Calculated properties

Compound	Space group	Method	Result
ordered CdS₀.₂₅Se₀.₅Te₀.₂₅	Cmmm	DFT (PBEsol)	Hill shear modulus 28.58 GPa; isotropic Young's modulus in the Voigt–Reuss–Hill (VRH) scheme 75.32 GPa; isotropic Poisson ratio (VRH) 0.318; polycrystalline longitudinal sound velocity 3.911 km/s; S-wave velocity of the polycrystalline material 2.021 km/s; elastic-constant Debye temperature TD 237.7 K
Pd3AgAuSn	Pm	r2SCAN meta-GGA	mass density 12.41 g/cm3; mean nearest-neighbor separation 2.774 Å; mean interatomic distance between silver and its 12 nearest neighbouring atoms 2.872 Å; mean interatomic distance between gold and its 12 nearest neighbouring atoms 2.873 Å